Calculated properties

* dissociation step *Co(CH2CHCH2)(CO)2 → *Co(CO)2 + *CH2CHCH2 on the (110) facet of CoSi2 terminated by both Co and Si: harmonic transition-state theory on optB88-vdW//rev-vdW-DF2 (remark: the same calculation in rev-vdW-DF2 missed its lab check on barriers; the barrier may be too low, as DFT didn't follow the whole path) log10(k1/s⁻¹), forward step, T = 200 °C 7.2, log10(k1/s⁻¹), forward step, T = 300 °C 8.3, log10(k1/s⁻¹), forward step, T = 400 °C 9.2, 300 °C reverse rate constant per site at unit coverages, log10(k/s⁻¹) 5.9
* monoclinic HfO2 in P21/c, Ta on Hf's site next to interstitial H, charge +1, spin 1/2, about C1 symmetry, nucleus: Ta with 7 O at 2.06 to 2.19 Å and 1 H at 2.35 Å, part of the defect and with the most spin: HSE06 (remark: transition-metal guests' couplings missed their lab check; this charge is never the stable one; much of the isotropic part may be the PAW potential's error; the PAW potential made test molecules' isotropic parts too large; the orbital term is left out, and may be large; the isotropic part lacks core polarization; in a test radical the isotropic part was over 25% off the all-electron value) smallest-magnitude principal value of the ¹⁸¹Ta hyperfine coupling tensor -376 MHz, ¹⁸¹Ta hyperfine matrix eigenvalue with the middle absolute value -428 MHz, tantalum-181 principal hyperfine parameter of greatest magnitude -610 MHz
* the aqueous cleavage of the Si-Ge bond of Si(GeH3)(OH)2-GeH3 (a cluster model of SiGe) by water, 3 further explicit waters, in pure water, associative path: ωB97M-V/SMD//B3LYP-D4 (remark: this method missed its lab check; the change with temperature is unreliable; ωB97M-V's barriers for Ge and SiGe are far above those from measured etch rates) overall free-energy barrier ΔG‡ (80 °C, largest climb from the reactants or any earlier minimum) 78.7 kJ/mol, per-bond log10 TST rate (rate in s⁻¹) in water alone at T = 80 °C 1.2, overall free-energy barrier ΔG‡ (160 °C, largest climb from the reactants or any earlier minimum) 92.0 kJ/mol, per-bond log10 TST rate (rate in s⁻¹) in water alone at T = 160 °C 1.9
* zinc-blende GeSi, bismuth-for-silicon substitution (Bi(Si)), ordered cell, defect charge +1: HSE06 (partly with r²SCAN force constants) + T-matrix (remark: not checked against measurements; from a small supercell, whose images affect the defect strongly; the real, disordered material conducts heat much less well) lowest-lying phonon scattering resonance frequency, phase-shift derived, sharp or broad 1.8 THz
* one H2 molecule on free-standing monolayer 1H-MoS2 with a vacancy of one Mo and all its six S neighbours, at the maximum of the minimum-energy path through the sheet: r²SCAN+rVV10 (remark: the gas bonds to the opening on its way, and may stay there; the molecule splits and forms again on the way; the molecule can also react with the sheet; within the noise) harmonic frequency of the guest's 5th highest mode (frozen sheet) 87 cm⁻¹
* Cl-modified Al(111) (7.3 Cl nm⁻² added to the bare surface), recoil ejection of AlCl from the surface, kick along the outward normal to the group fragment of 1 Al and 1 Cl as a whole with ligands that it shared with its neighbours, which has 8 Al-Al and 1 Cl-Al bonds to the surface and whose Al lies 5.72 Å below the highest atom, 0.83 nm² cell at 0 K: r²SCAN molecular dynamics (remark: not checked against measurements) outward kinetic energy left to the fragment of 1 Al and 1 Cl once it has escaped (estimated after a recoil of 3.503 eV) 0.23 eV, outward kinetic energy left to the fragment of 1 Al and 1 Cl once it has escaped (estimated after a recoil of 3.658 eV) 0.48 eV, outward kinetic energy left to the fragment of 1 Al and 1 Cl once it has escaped (estimated after a recoil of 3.989 eV) 0.90 eV
* F-terminated Ge(100)-(2×1), one F per dimer atom, etch step (*Ge)GeF3 + Br(g) → *Ge• + GeBrF3(g) (Br• breaking the last Ge-Ge back bond; once the site has reacted with 2 F2), in-plane supercell area: 1.28 nm2: rev-vdW-DF2//r²SCAN+rVV10 (remark: r2SCAN+rVV10 missed its lab check on barriers; a barrierless path may exist; any barrier to the etchant's arrival is left out; its electronic state is in doubt; semilocal DFT tends to lower or remove radicals' barriers; the saddle covers only a later part of the step) Ea from the initial state of the path -0.02 eV
* diffusion of the interstitial H along the (103)[010] symmetric tilt grain boundary in C11b MoSi2: PBEsol (remark: not checked against measurements) migration energy along [010] 0.32 eV, migration energy along [-301] 0.80 eV, minimum migration barrier over directions, relative to the bulk value -0.11 eV, migration barrier in the easiest direction minus the bulk's, plus the segregation energy -0.06 eV
* θ-aluminum(III) oxide, oxygen divacancy (V(O)–V(O)), charge +1, spin 1/2, on the O site with 3 Al at a mean 1.83 Å and the O site with 3 Al at a mean 1.79 Å, about C1 symmetry, nucleus: Al with 5 O at 1.84 to 1.98 Å, 3.32 Å from the atom with the most spin: HSE06 (remark: this charge is never the stable one) ²⁷Al CQ 8.56 MHz, electric field gradient asymmetry parameter 0.28, spin-up minus spin-down electron count in the atom's Voronoi cell 0.137 electrons, integrated s spin density inside the atomic PAW sphere 0.009 electrons, p-orbital spin population in the atom's PAW sphere 0.016 electrons, integrated d spin density inside the atomic PAW sphere 0.007 electrons
* amorphous In-Ga-Zn-O (In:Ga:Zn = 2:3:1), O atom (bonded to 3 In and 1 Ga; 2.72 Å from the defect) at an O vacancy (charge 0; the missing O was bonded to 2 In and 2 Ga; nearest metals Ga at 1.6 Å, In at 2.0 Å, In at 2.2 Å, Ga at 2.2 Å and Zn at 3.5 Å): HSE06 on r²SCAN geometries (remark: such values missed their lab check; a learned potential made the glass) ¹⁷O quadrupole coupling constant (C_Q) 0.47 MHz
* cubic yttrium sesquioxide in Ia-3, iron-for-yttrium substitution (Fe(Y)), yttrium site having 6 oxygen neighbours, mean distance 2.28 Å, excess of spin-up over spin-down worth 5 μB at charge 0 and 4 μB at charge -1: r2SCAN (remark: the host also self-traps holes; such values missed their lab check) emission linewidth at 0 K for hole capture by the -1 charge state 0.55 eV
* monoclinic zirconium(IV) oxide in P21/c, carbon-for-oxygen substitution (C(O)), O site, CN = 4 (Zr), d_avg = 2.21 Å, M = 1 μB (q = +1), 0 μB (q = 0), metastable at q = +1: r2SCAN (remark: one charge is never the lowest (negative U); the host also self-traps holes; such energies were too low in their lab check) Eem^vert (h⁺ capture, initial q = 0) 0.99 eV, vertical excitation energy from the VBM to the defect level, initial charge state +1 3.19 eV
* rupture of the Si–N linkage of Si(CH3)2(NH2)-NHSiH3 (a molecular model of SiCN) on attack by HF together with HCl in water, with 3 extra water molecules treated explicitly, 1 mol L⁻¹ preassembled etchant, via an associative pathway: PBE0-D3(BJ)/SMD//B3LYP-D4 (remark: this method missed its lab check) ΔGRC relative to isolated reactants (T = 25 °C) -46.4 kJ/mol, free energy of TS1 with respect to the isolated reactants at 25 °C (Si–F formation with 3 H transfers) -6.0 kJ/mol, Gibbs free energy of the first intermediate (adduct) relative to the separated reactants at 25 °C -34.3 kJ/mol, ΔG of the second intermediate vs. separated reactants (adduct, 25 °C) -66.9 kJ/mol, free energy of the product complex with respect to the isolated reactants at 25 °C -90.9 kJ/mol
* hexagonal lanthanum sesquioxide, nitrogen-nitrogen pair (N(O)–N(O)), q = +3, on a 4-fold coordinated O site, C2h: r2SCAN d(N–N) at the defect 1.177 Å, total spin magnetic moment 1 μ_B
* reaction Ti(N(CH3)2)2Cl2* → Ti(N(CH3)2)2Cl* + Cl* on Si/Ti-terminated C54-TiSi2(131) (axes a < b < c): harmonic transition-state theory on RPBE//rev-vdW-DF2 (remark: the saddle has no imaginary mode on a rigid slab; it probably has a faster way to split) log10(k1/s⁻¹), forward step, T = 200 °C 10.0, log10(k1/s⁻¹), forward step, T = 300 °C 10.6, log10(k1/s⁻¹), forward step, T = 400 °C 11.0, 300 °C reverse rate constant per site at unit coverages, log10(k/s⁻¹) -2.4, common logarithm of the reaction probability per molecule striking the surface from the gas at 300 °C -3.5
* amorphous In-Ga-Zn oxide (In:Ga:Zn = 1:3:2), In atom (neighbours O at 2.07, 2.07, 2.16, 2.18 and 2.26 Å; nearest metal Ga at 2.89 Å; 5.34 Å from the defect) at an O vacancy holding one H (charge 0; as H on metal; the missing O was bonded to 2 Ga and 1 Zn; nearest metals Ga at 2.0 Å, Zn at 2.0 Å, Ga at 2.1 Å, Ga at 3.4 Å and Zn at 3.9 Å): LAK on r²SCAN geometries (remark: a learned potential made the glass; this form is never the stable one in HSE06) local s spin magnetization inside the PAW sphere 0.002 electrons, p-orbital spin population in the atom's PAW sphere 0.000 electrons, d contribution to the atomic spin moment inside the PAW sphere 0.000 electrons